Calculated properties

crystal & system & theory & remark & result \\
\hline
aqueous cleavage of the Si-B bond of SiF3-BH3⁻ (a cluster model of boron-doped silicon) by water & associative mechanism, in pure water, 3 extra water molecules treated explicitly & r²SCAN-D4/SMD//B3LYP-D4 & this method missed its lab check & Gibbs energy change ΔG for forming the prereaction complex from the separated reactants at 25 °C 22.1 kJ mol⁻¹; ΔG‡(TS1) relative to separated reactants (Si–O formation + 2 H transfers, 25 °C) 105.9 kJ mol⁻¹; free energy of intermediate 1 (adduct) at 25 °C with respect to the separated reactants 89.2 kJ mol⁻¹; G(TS2) − G(separated reactants) for H transfer at 25 °C 122.7 kJ mol⁻¹; ΔG(separated reactants → adduct Int2) at 25 °C -6.4 kJ mol⁻¹; relative Gibbs energy of TS3 (Si-B scission, 25 °C, separated reactants = 0) 13.8 kJ mol⁻¹ \\
the aqueous oxidation of the Si-C bond of Si(OSiH3)(OH)2-CH3 (a cluster model of a low-k organosilicate) by peracetic acid & 3 further explicit waters, etchant at 1 mol/L, multistep oxidation & ωB97M-V/C-PCM//B3LYP-D4 & this method missed its lab check & Gibbs energy change ΔG for forming the prereaction complex from the separated reactants at 25 °C 25.9 kJ mol⁻¹; ΔG‡(TS1) relative to separated reactants (Si–O formation + 4 H transfers, 25 °C) 113.0 kJ mol⁻¹; Gibbs energy of the addition intermediate at 25 °C measured from the isolated reactants 64.3 kJ mol⁻¹; ΔG(separated reactants → product complex) at 25 °C -319.4 kJ mol⁻¹ \\
OH⁻-induced splitting of In(OH)₂(H₂O)-AsH₂ (InAs model cluster) at its In–As bond under aqueous conditions & extra explicit H2O: 2, etchant: 1 mol/L, reaction type: hydrolysis & LC-ωPBE-D3(BJ)/SMD//B3LYP-D4 & this method missed its lab check; includes the metal's uptake of water; the metal may hold too few waters & Gibbs energy change ΔG for forming the prereaction complex from the separated reactants at 25 °C -42.5 kJ mol⁻¹; ΔG(INT) vs. separated reactants, bond cleaved and no new non-water ligand on the metal, 25 °C 56.1 kJ mol⁻¹; G(TS2) − G(separated reactants) for H transfer at 25 °C 66.7 kJ mol⁻¹; ΔG(separated reactants → product complex) at 25 °C -2.5 kJ mol⁻¹ \\
aqueous cleavage of the Si-Si bond of SiH2-SiH2 in the ring SiH2(SiH2)4 (a cluster model of amorphous silicon) by HF & 3 more waters included explicitly, 1 mol dm⁻³ etchant, proceeds directly with no adduct & ωB97M-V/SMD//B3LYP-D4 & this method missed its lab check & Gibbs energy change ΔG for forming the prereaction complex from the separated reactants at 25 °C 25.7 kJ mol⁻¹; Gibbs energy of activation Δ‡G at 25 °C referenced to the separated reactants (Si–F bond making, Si–Si bond breaking, 4 hydrogen transfers) 103.5 kJ mol⁻¹; ΔG(separated reactants → product complex) at 25 °C -60.2 kJ mol⁻¹ \\
the aqueous cleavage of the Ga-N bond of GaCl2(H2O)-NHGa(OH)2(H2O) (a cluster model of GaN) by HF & 3 further explicit waters, etchant at 1 mol/L, a path on which the metal first binds the new group & ωB97M-V/SMD//B3LYP-D4 & this method missed its lab check; includes the metal's uptake of water; the metal may hold too few waters; forms with a further bridge, which can be much lower, were left out & Gibbs energy change ΔG for forming the prereaction complex from the separated reactants at 25 °C -5.5 kJ mol⁻¹; ΔG‡(TS1) vs. separated reactants (Ga–F formation, 25 °C) 15.4 kJ mol⁻¹; G_rel of the intermediate after coordination of a new non-water ligand to the metal and before bond cleavage (25 °C, reference: separated reactants) -16.1 kJ mol⁻¹; Gibbs energy at 25 °C of the second transition state, where the gallium–nitrogen bond breaks, referenced to infinitely separated reactants 40.8 kJ mol⁻¹; ΔG(separated reactants → product complex) at 25 °C -36.2 kJ mol⁻¹ \\
Si-O bond-breaking step in wet etching of low-k OSG (modeled by the Si(CH₃)F₂-OSiH₃ cluster) by aqueous F⁻ & 1 M etchant, 3 more waters treated explicitly, associative channel & DLPNO-CCSD(T)/CBS//B3LYP-D4 plus ωB97M-V/SMD solvation & this method missed its lab check & Gibbs energy change ΔG for forming the prereaction complex from the separated reactants at 25 °C 30.6 kJ mol⁻¹; ΔG‡(TS1) vs. separated reactants (Si–F formation, 25 °C) 33.9 kJ mol⁻¹; Gibbs energy of the addition intermediate at 25 °C measured from the isolated reactants 16.2 kJ mol⁻¹; ΔG(separated reactants → product complex) at 25 °C 28.9 kJ mol⁻¹ \\
Si-N cleavage by aqueous HF/H₃PO₄ in a Si(CH₃)₂(NH₂)-NHSiH₃ cluster representing SiCN & 3 extra explicit H2O, [preassociated etchant] = 1 M, associative mechanism & ωB97M-V/C-PCM//B3LYP-D4 & this method missed its lab check & Gibbs energy change ΔG for forming the prereaction complex from the separated reactants at 25 °C -14.2 kJ mol⁻¹; relative Gibbs energy of TS1 (Si-F bond forming and H transfer, 25 °C, separated reactants taken as zero) 17.3 kJ mol⁻¹; free energy of intermediate 1 (adduct) at 25 °C with respect to the separated reactants -11.3 kJ mol⁻¹; ΔG(separated reactants → adduct Int2) at 25 °C -27.8 kJ mol⁻¹; ΔG(separated reactants → product complex) at 25 °C -40.9 kJ mol⁻¹ \\
the aqueous cleavage of the Si-C bond of Si(OH)F2-CH3 (a cluster model of a low-k organosilicate) by two HF & 3 further explicit waters, etchant at 1 mol/L, its parts already together, associative path & r²SCAN-D4/SMD//B3LYP-D4 & this method missed its lab check & Gibbs energy change ΔG for forming the prereaction complex from the separated reactants at 25 °C 21.9 kJ mol⁻¹; Gibbs energy of the addition intermediate at 25 °C measured from the isolated reactants 42.9 kJ mol⁻¹; free energy of the second transition state (Si–C bond breaking, 3 hydrogen transfers) with respect to the isolated reactants at 25 °C 123.3 kJ mol⁻¹; ΔG(separated reactants → product complex) at 25 °C -94.6 kJ mol⁻¹ \\
oxidation of the Ge-Si bond of GeH₂(OH)-SiH₃, a molecular model of SiGe, by CH₃C(O)OOH with HF in aqueous solution & extra explicit H2O: 3, etchant: 1 M and preassociated, oxidation: multistep & PBE0-D3(BJ)/SMD//B3LYP-D4 & this method missed its lab check & Gibbs energy change ΔG for forming the prereaction complex from the separated reactants at 25 °C 11.8 kJ mol⁻¹; ΔG‡(TS1) vs. separated reactants (Si–O formation, 25 °C) 86.3 kJ mol⁻¹; free energy ΔG_int at 25 °C of the reaction intermediate prior to bond scission relative to the free reactants 56.6 kJ mol⁻¹; Gibbs energy of the second transition state relative to the separated reactants (Ge-O forms, Ge-Si breaks, O-O breaks and 3 H transfers, 25 °C) 70.1 kJ/mol; ΔG(separated reactants → product complex) at 25 °C -422.6 kJ mol⁻¹ \\
the aqueous oxidation of the Si-Ge bond of SiH(GeH3)2-GeH3 (a cluster model of SiGe) by H2O2 with HF & 3 further explicit waters, etchant at 1 mol/L, its parts already together, multistep oxidation & LC-ωPBE-D3(BJ)/SMD//B3LYP-D4 & this method missed its lab check & Gibbs energy change ΔG for forming the prereaction complex from the separated reactants at 25 °C 20.2 kJ mol⁻¹; ΔG‡(TS1) relative to separated reactants (Si–O formation + 2 H transfers, 25 °C) 135.8 kJ mol⁻¹; Gibbs energy of the addition intermediate at 25 °C measured from the isolated reactants 135.4 kJ mol⁻¹; ΔG_rel(TS2) vs. separated reactants, Ge-O making, Si-Ge and O-O breaking, 2 H transfers, 25 °C 159.1 kJ mol⁻¹; ΔG(separated reactants → product complex) at 25 °C -393.1 kJ mol⁻¹ \\
solution-phase oxidation of the Si-Si linkage of SiH(OSiH₃)(SiH₃)-SiH₃ (a molecular cluster representing silicon's native oxide) by H₂O₂ together with NH₃ in water & extra explicit H2O: 3, etchant: 1 M and preassociated, oxidation: multistep & r²SCAN-D4/SMD//B3LYP-D4 & this method missed its lab check & Gibbs energy change ΔG for forming the prereaction complex from the separated reactants at 25 °C 31.8 kJ mol⁻¹; Gibbs energy of the addition intermediate at 25 °C measured from the isolated reactants 25.2 kJ mol⁻¹; Gibbs energy at 25 °C of the second activated complex (formation of Si–O, scission of Si–Si and O–O, transfer of hydrogen) taking the separated reactants as zero 11.0 kJ mol⁻¹; ΔG(separated reactants → product complex) at 25 °C -501.1 kJ mol⁻¹ \\
the aqueous oxidation of the Si-H bond of SiH(GeH3)2-H (a cluster model of SiGe) by H2O2 with HCl & 3 further explicit waters, etchant at 1 mol/L, its parts already together, one-step oxidation & ωB97M-V/SMD//B3LYP-D4 & this method missed its lab check & Gibbs energy change ΔG for forming the prereaction complex from the separated reactants at 25 °C 32.7 kJ mol⁻¹; ΔG(separated reactants → product complex) at 25 °C -402.0 kJ mol⁻¹ \\
H-rich nitride or polysilazane cluster SiH(NH₂)₂-H: Si-H bond cleavage by aqueous OH⁻ & 1 M etchant, 3 more waters treated explicitly, associative channel & ωB97M-V/SMD//B3LYP-D4 & this method missed its lab check & Gibbs energy change ΔG for forming the prereaction complex from the separated reactants at 25 °C 33.7 kJ mol⁻¹; relative Gibbs energy of TS1 (Si-O bond forming and H transfer, 25 °C, separated reactants taken as zero) 58.1 kJ mol⁻¹; free energy of intermediate 1 (adduct) at 25 °C with respect to the separated reactants 24.5 kJ mol⁻¹; Gibbs energy at 25 °C of the second transition state, where the silicon–hydrogen bond breaks, referenced to infinitely separated reactants 50.8 kJ mol⁻¹; G_rel of intermediate 2 after bond scission and attachment of a new group to the center (25 °C, reference: separated reactants) 12.7 kJ mol⁻¹; ΔG‡ for H transfer via TS3 measured from the separated reactants at 25 °C 21.3 kJ mol⁻¹ \\
aqueous reaction in which NH₃ breaks the Sn-O bond of the Sn(CH₃)(OH)₂-OSn(OH)₂CH₃ cluster (a model for a tin-oxo metal oxide resist) & explicit solvation by 3 further H2O, 1 mol dm⁻³ etchant, mechanism in which the metal first coordinates the new ligand & LC-ωPBE-D3(BJ)/SMD//B3LYP-D4 & this method missed its lab check; includes the metal's uptake of water; the metal may hold too few waters; forms with a further bridge, which can be much lower, were left out & Gibbs energy change ΔG for forming the prereaction complex from the separated reactants at 25 °C -13.5 kJ mol⁻¹; ΔG‡(TS1) vs. separated reactants (Sn–N formation, 25 °C) 9.5 kJ mol⁻¹; G_rel of the intermediate after coordination of a new non-water ligand to the metal and before bond cleavage (25 °C, reference: separated reactants) -32.1 kJ mol⁻¹; Gibbs energy at 25 °C of the second transition state, where the tin–oxygen bond breaks, referenced to infinitely separated reactants -5.7 kJ mol⁻¹; ΔG(separated reactants → product complex) at 25 °C -11.6 kJ mol⁻¹ \\
aqueous-phase attack of H2O on the oxide of SiGe (modeled by the Ge(OH)₃-OSiH₃ cluster) with rupture of the Ge–O bond & associative mechanism, in pure water, 6 extra water molecules treated explicitly & r²SCAN-D4/SMD//B3LYP-D4 & this method missed its lab check & Gibbs energy change ΔG for forming the prereaction complex from the separated reactants at 25 °C 5.9 kJ mol⁻¹; free energy of intermediate 1 (adduct) at 25 °C with respect to the separated reactants 15.7 kJ mol⁻¹; ΔG(separated reactants → adduct Int2) at 25 °C 21.6 kJ mol⁻¹; ΔG‡ for H transfer via TS3 measured from the separated reactants at 25 °C 26.2 kJ mol⁻¹; free energy of adduct intermediate IM3 with respect to the isolated reactants at 25 °C 28.9 kJ mol⁻¹; ΔG(TS4) vs. separated reactants (Ge–O cleavage, 25 °C) 34.6 kJ mol⁻¹ \\
Si-Si bond breaking by HF in the presence of H₃O⁺ in water for silicon modeled as a SiH(OH)₂-SiH₃ cluster & 3 extra explicit H2O, [preassociated etchant] = 1 M, associative mechanism & ωB97M-V/C-PCM//B3LYP-D4 & this method missed its lab check & Gibbs energy change ΔG for forming the prereaction complex from the separated reactants at 25 °C 15.5 kJ mol⁻¹; ΔG‡(TS1) relative to separated reactants (Si–F formation + 2 H transfers, 25 °C) 83.7 kJ mol⁻¹; free energy of intermediate 1 (adduct) at 25 °C with respect to the separated reactants 56.3 kJ mol⁻¹; Gibbs free energy ΔG at 25 °C of the second transition state, in which the Si–Si bond breaks, referenced to infinitely separated reactants 124.1 kJ mol⁻¹; G_rel of intermediate 2 after bond scission and attachment of a new group to the center (25 °C, reference: separated reactants) 97.9 kJ mol⁻¹; ΔG(separated reactants → product complex) at 25 °C -115.7 kJ mol⁻¹ \\
aqueous reaction of water with the SiO₂ model cluster SiF₃-OSi(OH)₃ that breaks the Si–O bond & microsolvated with 1 extra H2O, in neat H2O, associative (via adduct) & ωB97M-V/SMD//B3LYP-D4 & this method missed its lab check & Gibbs energy change ΔG for forming the prereaction complex from the separated reactants at 25 °C 8.3 kJ mol⁻¹; ΔG‡(TS1) vs. separated reactants (Si–O formation, 25 °C) 19.8 kJ mol⁻¹; free energy of intermediate 1 (adduct) at 25 °C with respect to the separated reactants 15.2 kJ mol⁻¹; G(TS2) − G(separated reactants) for H transfer at 25 °C 30.1 kJ mol⁻¹; ΔG(separated reactants → adduct Int2) at 25 °C 25.3 kJ mol⁻¹; free energy of adduct intermediate IM3 with respect to the isolated reactants at 25 °C 29.5 kJ mol⁻¹ \\
Si–O bond rupture in Si(OH)₃-OH on reaction with HF in aqueous medium & 1 M etchant, 6 more waters treated explicitly, associative channel & ωB97M-V/C-PCM//B3LYP-D4 & this method missed its lab check & Gibbs energy change ΔG for forming the prereaction complex from the separated reactants at 25 °C 15.1 kJ mol⁻¹; ΔG‡(TS1) vs. separated reactants (Si–F formation, 25 °C) 62.9 kJ mol⁻¹; free energy of intermediate 1 (adduct) at 25 °C with respect to the separated reactants 44.1 kJ mol⁻¹; ΔG(separated reactants → adduct Int2) at 25 °C 21.4 kJ mol⁻¹; relative Gibbs energy of TS3 (Si-O scission, 25 °C, separated reactants = 0) 27.9 kJ mol⁻¹; ΔG(separated reactants → product complex) at 25 °C -5.1 kJ mol⁻¹ \\
the aqueous cleavage of the Si-P bond of SiH2(OH)-PH2 (a cluster model of phosphorus-doped silicon) by OH⁻ with N(CH3)4⁺ & 3 further explicit waters, etchant at 1 mol/L, its parts already together, associative path & ωB97M-V/C-PCM//B3LYP-D4 & this method missed its lab check & Gibbs energy change ΔG for forming the prereaction complex from the separated reactants at 25 °C -27.2 kJ mol⁻¹; relative Gibbs energy of TS1 (Si-O bond forming and H transfer, 25 °C, separated reactants taken as zero) 24.2 kJ mol⁻¹; free energy of intermediate 1 (adduct) at 25 °C with respect to the separated reactants -17.5 kJ mol⁻¹; G_rel of intermediate 2 after bond scission and attachment of a new group to the center (25 °C, reference: separated reactants) -42.4 kJ mol⁻¹; ΔG‡ for H transfer via TS3 measured from the separated reactants at 25 °C -35.4 kJ mol⁻¹; ΔG(separated reactants → product complex) at 25 °C -92.4 kJ mol⁻¹ \\
the aqueous cleavage of the Si-O bond of Si(CH3)(OH)2-OSiH3 (a cluster model of a low-k organosilicate) by H2O2 (keeping its O-O bond) & 3 further explicit waters, etchant at 1 mol/L, associative path & ωB97M-V/SMD//B3LYP-D4 & this method missed its lab check & Gibbs energy change ΔG for forming the prereaction complex from the separated reactants at 25 °C 20.6 kJ mol⁻¹; free energy of intermediate 1 (adduct) at 25 °C with respect to the separated reactants 101.7 kJ mol⁻¹; ΔG(separated reactants → adduct Int2) at 25 °C 82.7 kJ mol⁻¹; relative Gibbs energy of TS3 (Si-O scission, 25 °C, separated reactants = 0) 83.1 kJ mol⁻¹; ΔG(separated reactants → product complex) at 25 °C 41.5 kJ mol⁻¹ \\
the aqueous oxidation of the Si-Ge bond of SiH(GeH3)2-GeH3 (a cluster model of SiGe) by H2O2 with HCl & 3 further explicit waters, etchant at 1 mol/L, its parts already together, one-step oxidation & LC-ωPBE-D3(BJ)/SMD//B3LYP-D4 & this method missed its lab check & Gibbs energy change ΔG for forming the prereaction complex from the separated reactants at 25 °C 24.6 kJ mol⁻¹; Gibbs energy of the transition state relative to the separated reactants (Si-O forms, Ge-O forms, Si-Ge breaks, O-O breaks and 2 H transfers, 25 °C) 160.2 kJ mol⁻¹; ΔG(separated reactants → product complex) at 25 °C -392.9 kJ mol⁻¹ \\
aqueous H₂O₂ oxidation of Si–H in Si(SiH₃)₂(OH)-H with F⁻ present, a cluster model of Si & extra explicit H2O: 3, etchant: 1 M and preassociated, oxidation: multistep & r²SCAN-D4/SMD//B3LYP-D4 & this method missed its lab check & Gibbs energy change ΔG for forming the prereaction complex from the separated reactants at 25 °C 9.2 kJ mol⁻¹; Gibbs energy of the addition intermediate at 25 °C measured from the isolated reactants 43.7 kJ mol⁻¹; Gibbs free energy of TS2 (H–O formation, Si–H and O–O cleavage, H transfer) relative to the separated reactants at 25 °C 48.4 kJ mol⁻¹; ΔG(separated reactants → product complex) at 25 °C -424.7 kJ mol⁻¹ \\
Nb-N scission by HF at an oxidized Nb nitride surface (aqueous, cluster model NbO(OH)₂-NHNbO(OH)₂) & explicit solvation by 3 further H2O, 1 mol dm⁻³ etchant, mechanism in which the metal first coordinates the new ligand & ωB97M-V/C-PCM//B3LYP-D4 & this method missed its lab check; includes the metal's uptake of water; the metal may hold too few waters; forms with a further bridge, which can be much lower, were left out & Gibbs energy change ΔG for forming the prereaction complex from the separated reactants at 25 °C -74.3 kJ mol⁻¹; ΔG‡(TS1) vs. separated reactants (Nb–F formation, 25 °C) -77.3 kJ mol⁻¹; ΔG of the first intermediate (bond unbroken, new non-aqua ligand on the metal) vs. separated reactants at 25 °C -80.3 kJ mol⁻¹; G(INT2) − G(separated reactants) at 25 °C (bond intact, new non-aqua ligand on the metal) -132.7 kJ mol⁻¹; Gibbs free energy change from the isolated reactants to the third transition state (coupled Nb-N cleavage and H transfer) at 25 °C -106.3 kJ mol⁻¹; ΔG(separated reactants → product complex) at 25 °C -176.5 kJ mol⁻¹ \\
Al-O bond breaking by H₃PO₄(aq) in Al₂O₃ modeled as an AlCl₂(H₂O)-OAl(OH)₂(H₂O) cluster & explicit solvation by 3 further H2O, 1 mol dm⁻³ etchant, mechanism in which the metal first coordinates the new ligand & ωB97M-V/SMD//B3LYP-D4 & this method missed its lab check; includes the metal's uptake of water; the metal may hold too few waters; forms with a further bridge, which can be much lower, were left out & Gibbs energy change ΔG for forming the prereaction complex from the separated reactants at 25 °C -44.5 kJ mol⁻¹; ΔG‡(TS1) vs. separated reactants (Al–O formation, 25 °C) -21.3 kJ mol⁻¹; G_rel of the intermediate after coordination of a new non-water ligand to the metal and before bond cleavage (25 °C, reference: separated reactants) -54.9 kJ mol⁻¹; Gibbs energy at 25 °C of the second transition state, where the aluminum–oxygen bond breaks, referenced to infinitely separated reactants -22.1 kJ mol⁻¹; ΔG(separated reactants → product complex) at 25 °C -49.0 kJ mol⁻¹ \\
OH⁻-induced splitting of Ge(SiH₃)(OH)₂-SiH₃ (SiGe model cluster) at its Ge–Si bond under aqueous conditions & no explicit water beyond the model, etchant concentration 1 mol·L⁻¹, associative mechanism & DLPNO-CCSD(T)/CBS//B3LYP-D4 plus ωB97M-V/SMD solvation & this method missed its lab check; with so few waters the separated reactants lie too high, so the etchant seems too reactive & Gibbs energy change ΔG for forming the prereaction complex from the separated reactants at 25 °C -30.1 kJ mol⁻¹; relative Gibbs energy of TS1 (Ge-O bond forming and H transfer, 25 °C, separated reactants taken as zero) 7.5 kJ mol⁻¹; free energy of intermediate 1 (adduct) at 25 °C with respect to the separated reactants -8.3 kJ mol⁻¹; Gibbs energy at 25 °C of the second transition state, where the germanium–silicon bond breaks, referenced to infinitely separated reactants 21.0 kJ mol⁻¹; G_rel of intermediate 2 after bond scission and attachment of a new group to the center (25 °C, reference: separated reactants) 16.3 kJ mol⁻¹; ΔG‡ for H transfer via TS3 measured from the separated reactants at 25 °C 31.0 kJ mol⁻¹ \\
aqueous cleavage of the Si-O bond of Si(OH)3-OCH3 (a cluster model of deposited SiO2) by water (helped by H3PO4) & 1 M etchant, 3 more waters treated explicitly, associative channel & ωB97M-V/SMD//B3LYP-D4 & this method missed its lab check & Gibbs energy change ΔG for forming the prereaction complex from the separated reactants at 25 °C 24.2 kJ mol⁻¹; relative Gibbs energy of TS1 (Si-O bond forming and H transfer, 25 °C, separated reactants taken as zero) 69.4 kJ mol⁻¹; Gibbs energy of the addition intermediate at 25 °C measured from the isolated reactants 64.7 kJ mol⁻¹; ΔG(separated reactants → product complex) at 25 °C 16.7 kJ mol⁻¹ \\
the aqueous cleavage of the In-O bond of InCl2(H2O)-OIn(OH)2(H2O) (a cluster model of In2O3) by H2O2 (keeping its O-O bond) & 3 further explicit waters, etchant at 1 mol/L, a path on which the metal first binds the new group & ωB97M-V/SMD//B3LYP-D4 & this method missed its lab check; includes the metal's uptake of water; the metal may hold too few waters; forms with a further bridge, which can be much lower, were left out & Gibbs energy change ΔG for forming the prereaction complex from the separated reactants at 25 °C -45.4 kJ mol⁻¹; ΔG‡(TS1) vs. separated reactants (In–O formation, 25 °C) -33.1 kJ mol⁻¹; ΔG of the first intermediate (bond unbroken, new non-aqua ligand on the metal) vs. separated reactants at 25 °C -50.2 kJ mol⁻¹; G(INT2) − G(separated reactants) at 25 °C (bond intact, new non-aqua ligand on the metal) -50.2 kJ mol⁻¹; relative Gibbs energy of TS3 (In-O scission, 25 °C, separated reactants = 0) -12.5 kJ mol⁻¹; ΔG(separated reactants → product complex) at 25 °C -25.7 kJ mol⁻¹ \\
the aqueous cleavage of the Si-N bond of Si(NH2)3-NH2 (a cluster model of silicon nitride) by H3PO4 with H3O⁺ & 3 further explicit waters, etchant at 1 mol/L, its parts already together, associative path & ωB97M-V/C-PCM//B3LYP-D4 & this method missed its lab check & Gibbs energy change ΔG for forming the prereaction complex from the separated reactants at 25 °C -44.3 kJ mol⁻¹; ΔG‡(TS1) vs. separated reactants (Si–O formation, 25 °C) -32.9 kJ mol⁻¹; free energy of intermediate 1 (adduct) at 25 °C with respect to the separated reactants -45.3 kJ mol⁻¹; free energy at 25 °C of the second activated complex (4 hydrogen transfers) relative to the sum of the individual reactant free energies -22.6 kJ mol⁻¹; free energy of adduct intermediate IM3 with respect to the isolated reactants at 25 °C -116.2 kJ mol⁻¹ \\
the aqueous cleavage of the Ge-Ge bond of GeH(GeH3)2-GeH3 (a cluster model of germanium) by F⁻ with NH4⁺ & 3 further explicit waters, etchant at 1 mol/L, its parts already together, direct path with no adduct & ωB97M-V/SMD//B3LYP-D4 & this method missed its lab check & Gibbs energy change ΔG for forming the prereaction complex from the separated reactants at 25 °C 24.3 kJ mol⁻¹; G_rel of the intermediate after bond scission and attachment of a new group to the center (25 °C, reference: separated reactants) 144.3 kJ mol⁻¹; ΔG(TS2, Ge–O formation + H transfer) vs. separated reactants at 25 °C 158.4 kJ mol⁻¹; ΔG(separated reactants → product complex) at 25 °C 70.9 kJ mol⁻¹ \\
the aqueous oxidation of the Si-Si bond of SiH2(OH)-SiH3 (a cluster model of silicon) by H2SO5 & 3 further explicit waters, etchant at 1 mol/L, its parts already together, multistep oxidation & ωB97M-V/C-PCM//B3LYP-D4 & this method missed its lab check & Gibbs energy change ΔG for forming the prereaction complex from the separated reactants at 25 °C 18.2 kJ mol⁻¹; relative Gibbs energy of TS1 (Si-O bond forming and H transfer, 25 °C, separated reactants taken as zero) 60.5 kJ mol⁻¹; Gibbs energy of the addition intermediate at 25 °C measured from the isolated reactants 53.4 kJ mol⁻¹; Gibbs energy at 25 °C of the 2nd TS (forming bond Si–O, breaking bonds Si–Si and O–O, 2 hydrogen transfers) minus that of the separated reactants 97.4 kJ mol⁻¹; ΔG(separated reactants → product complex) at 25 °C -526.4 kJ mol⁻¹ \\
Si(OSiH₃)(SiH₃)₂-H + H2O (aq, NH₃-assisted), Si-H bond cleavage (native oxide of Si cluster) & 1 M etchant, 3 more waters treated explicitly, associative channel & ωB97M-V/C-PCM//B3LYP-D4 & this method missed its lab check & Gibbs energy change ΔG for forming the prereaction complex from the separated reactants at 25 °C 38.3 kJ mol⁻¹; relative Gibbs energy of TS1 (Si-O bond forming and H transfer, 25 °C, separated reactants taken as zero) 51.5 kJ mol⁻¹; Gibbs energy of the addition intermediate at 25 °C measured from the isolated reactants 44.2 kJ mol⁻¹; Gibbs free energy of TS2 (Si–H bond cleavage with H transfer) relative to the separated reactants at 25 °C 72.8 kJ mol⁻¹; ΔG(separated reactants → product complex) at 25 °C -52.5 kJ mol⁻¹ \\
the aqueous cleavage of the Hf-O bond of Hf(OH)3-OY(OH)2(H2O) (a cluster model of doped or mixed HfO2) by H2O2 (keeping its O-O bond) & 3 further explicit waters, etchant at 1 mol/L, a path on which the metal first binds the new group & PBE0-D3(BJ)/SMD//B3LYP-D4 & this method missed its lab check; includes the metal's uptake of water; the metal may hold too few waters; forms with a further bridge, which can be much lower, were left out & Gibbs energy change ΔG for forming the prereaction complex from the separated reactants at 25 °C -88.7 kJ mol⁻¹; relative Gibbs energy of TS1 (Hf-O bond forming and H transfer, 25 °C, separated reactants taken as zero) -71.5 kJ mol⁻¹; ΔG of the first intermediate (bond unbroken, new non-aqua ligand on the metal) vs. separated reactants at 25 °C -102.3 kJ mol⁻¹; free energy at 25 °C of the second activated complex (2 hydrogen transfers) relative to the sum of the individual reactant free energies -97.9 kJ mol⁻¹; G(INT2) − G(separated reactants) at 25 °C (bond intact, new non-aqua ligand on the metal) -116.4 kJ mol⁻¹; relative Gibbs energy of TS3 (Hf-O scission, 25 °C, separated reactants = 0) -55.8 kJ mol⁻¹ \\